Relaxed structures from a DFT study of Cr at the coincidence interface of Ru(0001) with O-terminated α-quartz SiO2(0001)

They can include metastable forms and reference structures, such as a clean host or a free molecule. Learned potentials proposed many of the starting structures, and made any amorphous part.

A periodic cell (CrO48Ru91Si20, net moment 2.7 μB), relaxed in r2SCAN with the first 25 atoms held:
160
Lattice="9.4652 2.342 0 -6.7608 7.0261 0 0.3336 -0.0335 25.4261" pbc="T T T"
Si 2.09 1.326 21.896
Si 6.592 3.058 21.914
Si 3.557 6.033 21.892
Si -1.089 5.077 21.99
O 6.552 4.449 22.728
O 3.452 4.636 22.679
O 1.813 2.608 22.83
O -4.709 7.048 22.891
O 6.249 1.89 23.028
O -1.665 6.231 23.013
O 3.222 7.204 22.991
O -0.812 3.856 23.058
Ru -3.401 7.061 24.588
Ru -0.599 7.055 24.646
Ru 7.449 2.318 24.739
Ru -0.624 2.4 24.715
Ru 2.076 2.408 24.726
Ru 4.856 2.367 24.683
Ru -1.95 4.682 24.677
Ru 0.694 4.678 24.705
Ru 3.458 4.68 24.659
Ru 6.185 4.686 24.655
Ru 2.101 7.044 24.679
Ru -5.979 7.071 24.673
Ru 4.692 7.06 24.674
Ru 1.754 0.835 1.285
Ru -2.327 3.181 1.297
Ru 0.392 3.178 1.32
Ru 3.108 3.182 1.3
Ru 5.798 3.204 1.312
Ru 8.514 3.178 1.291
Ru -3.67 5.539 1.259
Ru -0.969 5.542 1.282
Ru 1.744 5.521 1.274
Ru 4.453 5.527 1.274
Ru -2.309 7.86 1.274
Ru 0.391 7.865 1.324
Ru 3.077 7.874 1.303
Ru -0.976 2.406 3.437
Ru 1.742 2.406 3.422
Ru 4.434 2.408 3.426
Ru 7.147 2.418 3.434
Ru -2.337 4.753 3.408
Ru 0.388 4.758 3.418
Ru 3.087 4.753 3.426
Ru 5.779 4.762 3.424
Ru -6.379 7.1 3.429
Ru -3.671 7.094 3.416
Ru -0.974 7.095 3.42
Ru 1.733 7.084 3.427
Ru 4.439 7.091 3.421
Ru 1.724 0.851 5.569
Ru -2.337 3.195 5.558
Ru 0.369 3.195 5.558
Ru 3.075 3.196 5.556
Ru 5.775 3.194 5.566
Ru 8.485 3.192 5.557
Ru -3.691 5.535 5.553
Ru -0.985 5.534 5.552
Ru 1.724 5.534 5.562
Ru 4.424 5.54 5.564
Ru -2.335 7.876 5.551
Ru 0.37 7.878 5.558
Ru 3.075 7.875 5.565
Ru 0.365 0.075 7.693
Ru -0.995 2.416 7.69
Ru 1.706 2.415 7.684
Ru 4.416 2.417 7.695
Ru 7.119 2.419 7.69
Ru -2.344 4.76 7.684
Ru 0.353 4.76 7.687
Ru 3.065 4.756 7.698
Ru 5.762 4.752 7.695
Ru -3.705 7.103 7.678
Ru -0.991 7.104 7.675
Ru 1.711 7.101 7.692
Ru 4.41 7.097 7.701
Ru 1.724 0.854 9.838
Ru -2.348 3.193 9.808
Ru 0.329 3.195 9.812
Ru 3.065 3.204 9.826
Ru 8.464 3.209 9.81
Ru 1.71 5.54 9.827
Ru 4.395 5.541 9.847
Ru -3.714 5.558 9.818
Ru -1.001 5.556 9.814
Ru -2.354 7.872 9.807
Ru 0.348 7.88 9.82
Ru 3.057 7.867 9.831
Ru 5.746 3.185 9.853
Ru 0.329 0.086 11.81
Ru 1.667 2.44 11.832
Ru 7.132 2.434 11.837
Ru -2.395 4.736 11.821
Ru 0.356 4.744 11.82
Ru 5.776 4.793 11.844
Ru -1.018 2.421 11.884
Ru 4.386 2.443 11.931
Ru 2.981 4.74 11.885
Ru -3.686 7.128 11.884
Ru -1.021 7.14 11.855
Ru 1.629 7.072 11.88
Ru 4.448 7.087 11.916
O -3.543 3.973 13.441
O -2.189 7.936 13.509
O 1.416 4.371 13.6
O 9.287 2.375 13.747
O 3.965 3.361 13.76
O -1.1 2.444 13.922
O 1.143 6.994 13.97
Cr 2.996 7.652 14.21
Si 4.515 2.129 14.647
Si -0.322 1.323 14.744
Si 1.339 5.535 14.702
O -4.76 5.812 14.81
Si -3.631 4.679 14.918
O 1.158 1.737 15.222
O 5.991 2.539 15.171
O 2.849 5.919 15.329
O -2.194 5.252 15.366
O 3.643 1.669 15.928
O 0.358 5.186 15.917
O 8.427 2.973 16.029
O 5.343 5.908 16.019
Si 2.13 1.513 16.488
Si 6.923 2.61 16.485
Si -1.123 4.991 16.55
Si 3.861 5.88 16.649
O -1.321 3.508 17.147
O 0.089 8.191 17.185
O -4.81 7.158 17.285
O 3.534 4.537 17.427
O 1.751 2.671 17.545
O 6.52 3.748 17.553
O 3.534 7.157 17.562
O -1.347 6.07 17.729
Si -2.157 2.643 18.238
Si -0.762 7.447 18.338
Si 2.423 3.85 18.384
Si -5.468 6.154 18.355
O 4.763 1.314 18.862
O 1.266 4.868 18.863
O 6.161 5.872 18.936
O 2.65 9.086 19.027
O -1.1 2.12 19.337
O -4.345 5.831 19.477
O 0.255 7.168 19.56
O 3.199 3.31 19.671
Si -0.414 0.877 20.105
Si 4.286 2.217 20.122
Si -3.559 4.579 20.139
Si 1.128 5.923 20.09
O 2.605 6.289 20.594
O 0.994 1.335 20.72
O 5.554 3.014 20.691
O -2.116 4.953 20.759
O 3.576 1.302 21.235
O 8.059 2.727 21.277
O 5.042 6.287 21.319
O 0.367 5.333 21.373

A periodic cell (CrO48Ru90Si20, net moment 1.5 μB), relaxed in r2SCAN with the first 25 atoms held:
159
Lattice="9.4652 2.342 0 -6.7608 7.0261 0 0.3336 -0.0335 25.4261" pbc="T T T"
Si 2.09 1.326 21.896
Si 6.592 3.058 21.914
Si 3.557 6.033 21.892
Si -1.089 5.077 21.99
O 6.552 4.449 22.728
O 3.452 4.636 22.679
O 1.813 2.608 22.83
O -4.709 7.048 22.891
O 6.249 1.89 23.028
O -1.665 6.231 23.013
O 3.222 7.204 22.991
O -0.812 3.856 23.058
Ru -3.401 7.061 24.588
Ru -0.599 7.055 24.646
Ru 7.449 2.318 24.739
Ru -0.624 2.4 24.715
Ru 2.076 2.408 24.726
Ru 4.856 2.367 24.683
Ru -1.95 4.682 24.677
Ru 0.694 4.678 24.705
Ru 3.458 4.68 24.659
Ru 6.185 4.686 24.655
Ru 2.101 7.044 24.679
Ru -5.979 7.071 24.673
Ru 4.692 7.06 24.674
Ru 1.762 0.83 1.29
Ru -2.32 3.176 1.303
Ru 0.4 3.172 1.325
Ru 3.115 3.176 1.305
Ru 5.804 3.198 1.315
Ru 8.521 3.172 1.297
Ru -3.663 5.536 1.264
Ru -0.962 5.538 1.288
Ru 1.751 5.516 1.279
Ru 4.46 5.521 1.28
Ru -2.302 7.856 1.277
Ru 0.398 7.86 1.329
Ru 3.086 7.868 1.311
Ru -0.957 2.395 3.447
Ru 1.761 2.395 3.432
Ru 4.451 2.395 3.444
Ru 7.163 2.405 3.446
Ru -2.319 4.743 3.42
Ru 0.404 4.747 3.427
Ru 3.105 4.74 3.441
Ru 5.794 4.748 3.434
Ru -6.361 7.088 3.44
Ru -3.654 7.084 3.43
Ru -0.957 7.085 3.433
Ru 1.749 7.074 3.436
Ru 4.458 7.079 3.428
Ru 1.757 0.831 5.586
Ru -2.311 3.177 5.568
Ru 0.398 3.176 5.575
Ru 3.106 3.176 5.577
Ru 5.802 3.175 5.588
Ru 8.514 3.171 5.57
Ru -3.664 5.519 5.57
Ru -0.955 5.516 5.569
Ru 1.752 5.515 5.574
Ru 4.454 5.519 5.585
Ru -2.307 7.859 5.573
Ru 0.396 7.857 5.58
Ru 3.104 7.855 5.59
Ru -0.959 2.39 7.704
Ru 1.751 2.385 7.702
Ru 4.457 2.384 7.745
Ru 7.154 2.389 7.707
Ru -2.3 4.734 7.706
Ru 0.391 4.732 7.706
Ru 3.115 4.736 7.723
Ru 5.796 4.727 7.711
Ru -6.35 7.079 7.715
Ru -3.653 7.078 7.715
Ru -0.958 7.079 7.703
Ru 1.746 7.078 7.713
Ru 4.461 7.064 7.723
Ru -2.316 3.151 9.824
Ru 0.383 3.154 9.816
Ru 8.511 3.17 9.819
Ru 1.77 5.503 9.835
Ru 3.105 7.831 9.82
Ru 1.798 0.817 9.864
Ru 5.794 3.148 9.89
Ru 3.118 3.184 9.863
Ru -3.653 5.53 9.855
Ru -0.958 5.535 9.857
Ru 4.441 5.477 9.888
Ru -2.315 7.839 9.872
Ru 0.368 7.849 9.855
Ru 0.425 4.687 11.81
Ru -6.395 7.038 11.818
Ru 1.707 7.067 11.847
Ru -0.942 2.38 11.864
Ru 1.714 2.383 11.851
Ru 7.267 2.396 11.89
Ru -2.306 4.641 11.857
Ru 5.849 4.796 11.92
Ru 4.453 7.121 11.863
Cr 4.437 2.432 11.982
Ru 3.032 4.69 12.038
Ru -0.862 7.037 12.005
Ru -3.723 6.979 12.051
O -2.238 8.05 13.36
O 8.872 2.147 13.593
O 4.063 3.422 13.619
O -3.003 3.669 13.573
O 1.55 4.514 13.593
O 0.452 6.89 13.649
O -4.539 5.766 13.709
O -0.789 2.385 13.829
Si -0.329 1.056 14.609
Si 4.506 2.189 14.59
Si -3.705 4.696 14.621
Si 1.056 5.717 14.604
O 1.218 1.279 15.047
O 5.966 2.56 15.135
O 2.278 6.372 15.418
O -2.565 5.447 15.487
O 4.856 6.161 15.628
O 0.02 5.085 15.656
O 3.612 1.697 15.823
O 8.383 3.011 15.991
Si 2.109 1.403 16.381
Si 6.902 2.601 16.456
Si -1.359 5.012 16.478
Si 3.477 6.086 16.452
O -1.567 3.519 17.046
O 3.296 4.623 17.101
O 0.07 8.163 17.114
O -4.724 7.077 17.247
O 1.665 2.62 17.35
O 6.45 3.708 17.543
O 3.473 7.16 17.642
O -1.337 6.032 17.725
Si -2.248 2.63 18.213
Si 2.38 3.819 18.166
Si -0.712 7.398 18.302
Si -5.456 6.153 18.358
O 1.246 4.758 18.841
O 4.839 1.253 18.881
O 6.091 5.833 18.974
O 2.687 9.167 18.997
O -1.122 2.152 19.271
O 3.296 3.283 19.367
O -4.35 5.836 19.502
O 0.355 7.118 19.477
Si 4.301 2.23 20.044
Si 1.153 5.842 20.045
Si -0.424 0.933 20.075
Si -3.572 4.574 20.153
O 2.624 6.211 20.574
O 0.958 1.387 20.75
O 5.519 3.037 20.711
O -2.12 4.939 20.763
O 3.535 1.365 21.169
O 8.039 2.751 21.232
O 0.358 5.329 21.348
O 5.049 6.317 21.367

A periodic cell (CrO48Ru90Si20, net moment 1.4 μB), relaxed in r2SCAN with the first 25 atoms held:
159
Lattice="9.4652 2.342 0 -6.7608 7.0261 0 0.3336 -0.0335 25.4261" pbc="T T T"
Si 2.09 1.326 21.896
Si 6.592 3.058 21.914
Si 3.557 6.033 21.892
Si -1.089 5.077 21.99
O 6.552 4.449 22.728
O 3.452 4.636 22.679
O 1.813 2.608 22.83
O -4.709 7.048 22.891
O 6.249 1.89 23.028
O -1.665 6.231 23.013
O 3.222 7.204 22.991
O -0.812 3.856 23.058
Ru -3.401 7.061 24.588
Ru -0.599 7.055 24.646
Ru 7.449 2.318 24.739
Ru -0.624 2.4 24.715
Ru 2.076 2.408 24.726
Ru 4.856 2.367 24.683
Ru -1.95 4.682 24.677
Ru 0.694 4.678 24.705
Ru 3.458 4.68 24.659
Ru 6.185 4.686 24.655
Ru 2.101 7.044 24.679
Ru -5.979 7.071 24.673
Ru 4.692 7.06 24.674
Ru 1.764 0.83 1.289
Ru -2.317 3.175 1.302
Ru 0.403 3.173 1.325
Ru 3.116 3.178 1.304
Ru 5.806 3.199 1.318
Ru 8.523 3.173 1.297
Ru -3.66 5.536 1.265
Ru -0.961 5.537 1.288
Ru 1.753 5.516 1.276
Ru 4.462 5.521 1.278
Ru -2.3 7.855 1.28
Ru 0.4 7.861 1.328
Ru 3.088 7.867 1.311
Ru -0.952 2.397 3.448
Ru 1.763 2.398 3.431
Ru 4.455 2.398 3.429
Ru 7.168 2.407 3.447
Ru -2.315 4.743 3.42
Ru 0.41 4.745 3.424
Ru 5.799 4.748 3.433
Ru -6.357 7.088 3.437
Ru -3.65 7.083 3.43
Ru -0.953 7.085 3.435
Ru 1.755 7.074 3.431
Ru 4.46 7.08 3.424
Ru 3.108 4.741 3.453
Ru 1.762 0.829 5.574
Ru -2.303 3.179 5.568
Ru 0.407 3.179 5.587
Ru 3.113 3.179 5.574
Ru 5.808 3.176 5.597
Ru 8.52 3.173 5.57
Ru -3.654 5.522 5.567
Ru -0.95 5.519 5.569
Ru 1.758 5.516 5.574
Ru 4.459 5.521 5.575
Ru -2.299 7.858 5.567
Ru 0.402 7.858 5.567
Ru 3.109 7.857 5.597
Ru -0.948 2.395 7.706
Ru 1.76 2.387 7.697
Ru 4.467 2.387 7.714
Ru 7.166 2.393 7.71
Ru -2.289 4.736 7.708
Ru 0.403 4.738 7.701
Ru 3.115 4.733 7.734
Ru 5.81 4.727 7.707
Ru -6.342 7.081 7.712
Ru -3.64 7.079 7.719
Ru -0.956 7.082 7.72
Ru 1.754 7.077 7.703
Ru 4.47 7.069 7.714
Ru -2.301 3.159 9.822
Ru 0.405 3.163 9.82
Ru 8.523 3.175 9.819
Ru 1.789 5.504 9.828
Ru 3.112 7.829 9.812
Ru 0.384 7.85 9.849
Ru 1.802 0.812 9.855
Ru 3.122 3.198 9.851
Ru 5.81 3.161 9.877
Ru -3.633 5.529 9.851
Ru -0.944 5.54 9.863
Ru 4.437 5.482 9.858
Ru -2.305 7.843 9.896
Ru 1.72 2.367 11.845
Ru 0.456 4.696 11.814
Ru -6.385 7.032 11.814
Ru 4.454 7.112 11.849
Ru -0.923 2.399 11.865
Ru 7.272 2.402 11.89
Ru 4.464 2.488 11.902
Ru -2.296 4.641 11.862
Ru 5.838 4.786 11.901
Ru 1.724 7.076 11.851
Ru -3.726 6.957 12.049
Ru -0.852 7.043 12.005
Cr 3.037 4.597 12.408
O -2.283 8.005 13.414
O 8.861 2.155 13.581
O -3.019 3.656 13.57
O 1.536 4.586 13.645
O 3.915 3.426 13.739
O -4.563 5.752 13.701
O 0.441 6.945 13.656
O -0.787 2.393 13.831
Si -0.346 1.056 14.609
Si 4.448 2.157 14.616
Si -3.745 4.67 14.614
Si 1.007 5.783 14.64
O 1.198 1.267 15.067
O 5.913 2.569 15.127
O -2.637 5.42 15.521
O 2.21 6.426 15.489
O -0.05 5.123 15.646
O 4.786 6.127 15.587
O 3.594 1.655 15.875
O 8.343 3.004 15.975
Si 2.082 1.374 16.407
Si 6.86 2.597 16.44
Si -1.409 5.009 16.492
Si 3.441 6.071 16.466
O -1.577 3.508 17.051
O 3.245 4.593 17.075
O 0.028 8.155 17.093
O -4.759 7.04 17.254
O 1.636 2.584 17.385
O 6.426 3.701 17.539
O -1.375 6.025 17.741
O 3.496 7.106 17.687
Si -2.258 2.611 18.214
Si 2.358 3.799 18.173
Si -0.731 7.392 18.298
Si -5.462 6.12 18.382
O 4.832 1.251 18.89
O 1.233 4.745 18.852
O 6.09 5.818 18.983
O 2.679 9.13 19.019
O -1.127 2.122 19.261
O 3.298 3.289 19.367
O -4.342 5.831 19.517
O 0.356 7.114 19.456
Si 4.3 2.235 20.047
Si 1.151 5.843 20.044
Si -0.424 0.916 20.078
Si -3.568 4.562 20.159
O 2.624 6.21 20.573
O 0.959 1.38 20.745
O 5.522 3.041 20.708
O -2.114 4.928 20.763
O 3.537 1.372 21.174
O 8.041 2.746 21.242
O 0.356 5.345 21.352
O 5.052 6.311 21.375

A periodic cell (CrO48Ru90Si20, net moment 1.8 μB), relaxed in r2SCAN with the first 25 atoms held:
159
Lattice="9.4652 2.342 0 -6.7608 7.0261 0 0.3336 -0.0335 25.4261" pbc="T T T"
Si 2.09 1.326 21.896
Si 6.592 3.058 21.914
Si 3.557 6.033 21.892
Si -1.089 5.077 21.99
O 6.552 4.449 22.728
O 3.452 4.636 22.679
O 1.813 2.608 22.83
O -4.709 7.048 22.891
O 6.249 1.89 23.028
O -1.665 6.231 23.013
O 3.222 7.204 22.991
O -0.812 3.856 23.058
Ru -3.401 7.061 24.588
Ru -0.599 7.055 24.646
Ru 7.449 2.318 24.739
Ru -0.624 2.4 24.715
Ru 2.076 2.408 24.726
Ru 4.856 2.367 24.683
Ru -1.95 4.682 24.677
Ru 0.694 4.678 24.705
Ru 3.458 4.68 24.659
Ru 6.185 4.686 24.655
Ru 2.101 7.044 24.679
Ru -5.979 7.071 24.673
Ru 4.692 7.06 24.674
Ru 1.762 0.833 1.29
Ru -2.319 3.179 1.302
Ru 0.401 3.176 1.326
Ru 3.116 3.181 1.305
Ru 5.806 3.201 1.318
Ru 8.522 3.177 1.297
Ru -3.661 5.54 1.265
Ru -0.962 5.542 1.283
Ru 1.751 5.52 1.28
Ru 4.461 5.526 1.281
Ru -2.301 7.858 1.276
Ru 0.398 7.863 1.327
Ru 3.087 7.872 1.311
Ru -0.956 2.404 3.446
Ru 1.763 2.405 3.433
Ru 4.453 2.404 3.431
Ru 7.166 2.414 3.443
Ru 3.105 4.749 3.44
Ru -2.317 4.753 3.417
Ru 0.405 4.756 3.425
Ru 5.797 4.757 3.435
Ru -6.359 7.097 3.437
Ru -3.651 7.089 3.428
Ru -0.956 7.093 3.446
Ru 1.751 7.082 3.433
Ru 4.461 7.088 3.429
Ru 1.759 0.844 5.576
Ru -2.308 3.19 5.567
Ru 0.404 3.188 5.572
Ru 3.109 3.192 5.572
Ru 5.806 3.187 5.594
Ru 8.517 3.186 5.567
Ru -3.657 5.534 5.583
Ru -0.953 5.531 5.572
Ru 1.754 5.529 5.585
Ru 4.456 5.534 5.577
Ru -2.303 7.871 5.572
Ru 0.398 7.871 5.569
Ru 3.109 7.871 5.582
Ru 0.415 0.074 7.711
Ru -0.952 2.41 7.704
Ru 1.756 2.402 7.707
Ru 4.462 2.402 7.725
Ru 7.16 2.41 7.703
Ru 5.802 4.74 7.715
Ru -2.294 4.753 7.704
Ru 0.398 4.753 7.699
Ru 3.112 4.753 7.729
Ru -3.648 7.097 7.715
Ru -0.96 7.1 7.726
Ru 1.75 7.094 7.699
Ru 4.466 7.084 7.719
Ru -2.311 3.175 9.819
Ru 0.386 3.17 9.814
Ru 8.517 3.197 9.816
Ru 1.756 5.54 9.844
Ru 0.38 7.869 9.831
Ru 3.107 7.858 9.814
Ru 1.797 0.834 9.87
Ru 3.124 3.204 9.857
Ru 5.806 3.162 9.882
Ru 4.445 5.517 9.87
Ru -3.639 5.555 9.855
Ru -0.959 5.565 9.85
Ru -2.295 7.859 9.888
Ru 0.425 4.695 11.809
Ru -6.405 7.052 11.813
Ru -0.94 2.411 11.87
Ru 1.731 2.427 11.854
Ru 7.256 2.437 11.885
Ru 4.448 2.519 11.943
Ru -2.313 4.659 11.86
Ru 3.015 4.731 11.949
Ru 5.83 4.797 11.902
Ru 1.704 7.104 11.854
Ru 4.451 7.146 11.851
Ru -3.717 6.986 12.055
Cr -0.895 7.063 12.241
O -2.203 7.964 13.401
O 8.843 2.143 13.579
O -3.044 3.645 13.565
O 1.515 4.514 13.58
O -4.551 5.764 13.711
O 0.4 6.867 13.658
O -0.805 2.378 13.835
O 3.874 3.305 13.777
Si -0.344 1.044 14.61
Si 4.471 2.094 14.649
Si -3.725 4.679 14.619
Si 1.036 5.698 14.607
O 1.204 1.259 15.054
O 5.936 2.51 15.155
O 2.265 6.368 15.401
O -2.563 5.414 15.47
O 4.837 6.166 15.644
O 0.02 5.069 15.678
O 3.622 1.533 15.889
O 8.363 2.989 15.984
Si 2.091 1.326 16.398
Si 3.448 6.05 16.447
Si 6.887 2.57 16.461
Si -1.37 4.986 16.48
O -1.579 3.493 17.046
O 3.258 4.568 17.053
O 0.073 8.133 17.125
O -4.8 6.986 17.229
O 1.671 2.545 17.377
O 6.441 3.68 17.549
O -1.359 6.009 17.726
O 3.421 7.078 17.681
Si -2.251 2.6 18.215
Si 2.376 3.776 18.156
Si -0.719 7.367 18.305
Si -5.499 6.083 18.372
O 1.25 4.717 18.842
O 4.842 1.227 18.893
O 6.097 5.801 18.99
O 2.663 9.115 19.026
O -1.115 2.121 19.262
O 3.319 3.277 19.353
O -4.365 5.799 19.495
O 0.352 7.08 19.473
Si 4.309 2.22 20.043
Si 1.159 5.81 20.041
Si -0.422 0.91 20.081
Si -3.57 4.554 20.156
O 2.626 6.194 20.571
O 0.964 1.372 20.742
O 5.528 3.031 20.705
O -2.12 4.938 20.763
O 3.538 1.369 21.174
O 8.045 2.75 21.25
O 0.362 5.31 21.349
O 5.053 6.311 21.379

A periodic cell (CrO48Ru90Si20, net moment 1.4 μB), relaxed in r2SCAN with the first 25 atoms held:
159
Lattice="9.4652 2.342 0 -6.7608 7.0261 0 0.3336 -0.0335 25.4261" pbc="T T T"
Si 2.09 1.326 21.896
Si 6.592 3.058 21.914
Si 3.557 6.033 21.892
Si -1.089 5.077 21.99
O 6.552 4.449 22.728
O 3.452 4.636 22.679
O 1.813 2.608 22.83
O -4.709 7.048 22.891
O 6.249 1.89 23.028
O -1.665 6.231 23.013
O 3.222 7.204 22.991
O -0.812 3.856 23.058
Ru -3.401 7.061 24.588
Ru -0.599 7.055 24.646
Ru 7.449 2.318 24.739
Ru -0.624 2.4 24.715
Ru 2.076 2.408 24.726
Ru 4.856 2.367 24.683
Ru -1.95 4.682 24.677
Ru 0.694 4.678 24.705
Ru 3.458 4.68 24.659
Ru 6.185 4.686 24.655
Ru 2.101 7.044 24.679
Ru -5.979 7.071 24.673
Ru 4.692 7.06 24.674
Ru 1.761 0.832 1.288
Ru -2.32 3.179 1.302
Ru 0.4 3.175 1.326
Ru 3.115 3.18 1.306
Ru 5.804 3.201 1.319
Ru 8.523 3.175 1.296
Ru -3.663 5.539 1.266
Ru -0.963 5.541 1.287
Ru 1.75 5.519 1.28
Ru 4.461 5.525 1.281
Ru -2.302 7.858 1.278
Ru 0.398 7.863 1.33
Ru 3.086 7.872 1.309
Ru -0.957 2.402 3.446
Ru 1.758 2.402 3.432
Ru 4.45 2.402 3.435
Ru 7.165 2.411 3.446
Ru -2.32 4.75 3.421
Ru 3.103 4.747 3.439
Ru 0.403 4.752 3.428
Ru 5.795 4.755 3.434
Ru -6.36 7.095 3.449
Ru -3.655 7.088 3.431
Ru -0.957 7.091 3.437
Ru 1.749 7.082 3.434
Ru 4.458 7.087 3.427
Ru 1.754 0.841 5.58
Ru -2.311 3.189 5.567
Ru 0.4 3.187 5.583
Ru 3.106 3.189 5.572
Ru 5.8 3.185 5.583
Ru 8.513 3.182 5.571
Ru -3.663 5.531 5.582
Ru -0.956 5.529 5.573
Ru 1.749 5.524 5.576
Ru 4.454 5.53 5.574
Ru -2.307 7.869 5.57
Ru 0.396 7.866 5.58
Ru 3.103 7.868 5.585
Ru 0.409 0.068 7.725
Ru -0.955 2.405 7.698
Ru 1.751 2.401 7.701
Ru 4.458 2.397 7.731
Ru 7.155 2.404 7.702
Ru -2.301 4.749 7.71
Ru 0.388 4.748 7.712
Ru 3.111 4.749 7.724
Ru 5.802 4.736 7.716
Ru -3.653 7.09 7.718
Ru -0.966 7.097 7.721
Ru 1.742 7.094 7.705
Ru 4.461 7.083 7.709
Ru -2.311 3.172 9.824
Ru 0.385 3.161 9.821
Ru 8.52 3.185 9.824
Ru 1.766 5.523 9.827
Ru 3.103 7.867 9.82
Ru 1.774 0.816 9.87
Ru 3.123 3.196 9.854
Ru 5.804 3.164 9.887
Ru -3.657 5.547 9.864
Ru 4.443 5.509 9.863
Ru -0.963 5.556 9.859
Ru -2.316 7.858 9.896
Ru 0.379 7.87 9.857
Ru 0.428 4.712 11.807
Ru 1.7 7.086 11.844
Ru -0.933 2.409 11.872
Ru 1.729 2.411 11.851
Ru 7.268 2.423 11.895
Ru 4.441 2.516 11.94
Ru -2.307 4.652 11.864
Ru 3.022 4.726 11.949
Ru 5.826 4.798 11.902
Cr -6.385 7.041 11.904
Ru 4.443 7.13 11.855
Ru -0.854 7.054 12.008
Ru -3.736 6.982 12.051
O -2.247 7.968 13.381
O 8.921 2.199 13.533
O -3.057 3.669 13.559
O 1.527 4.53 13.579
O -4.576 5.778 13.713
O 0.469 6.922 13.652
O -0.822 2.404 13.845
O 3.912 3.328 13.776
Si -0.329 1.077 14.607
Si 4.479 2.09 14.636
Si -3.74 4.698 14.619
Si 1.047 5.723 14.598
O 1.214 1.305 15.055
O 5.956 2.479 15.136
O 2.265 6.367 15.426
O -2.582 5.434 15.473
O 0 5.098 15.643
O 4.837 6.169 15.643
O 3.632 1.55 15.888
O 8.377 2.975 15.964
Si 2.102 1.344 16.4
Si 6.899 2.569 16.446
Si -1.375 5.007 16.467
Si 3.457 6.05 16.459
O -1.568 3.511 17.037
O 3.276 4.57 17.069
O 0.088 8.147 17.138
O -4.801 6.996 17.219
O 1.681 2.553 17.39
O 6.45 3.698 17.515
O -1.356 6.025 17.717
O 3.437 7.081 17.69
Si -2.244 2.611 18.198
Si 2.382 3.786 18.168
Si -0.719 7.38 18.306
Si -5.489 6.093 18.369
O 1.251 4.733 18.838
O 4.836 1.241 18.886
O 6.103 5.806 18.98
O 2.671 9.12 19.025
O -1.114 2.121 19.248
O 3.311 3.287 19.375
O -4.352 5.81 19.491
O 0.339 7.087 19.484
Si 4.306 2.224 20.047
Si 1.155 5.818 20.044
Si -0.421 0.916 20.076
Si -3.568 4.556 20.15
O 2.621 6.202 20.575
O 0.963 1.378 20.742
O 5.528 3.03 20.707
O -2.12 4.935 20.763
O 3.539 1.366 21.175
O 8.044 2.756 21.245
O 0.362 5.308 21.35
O 5.05 6.31 21.368
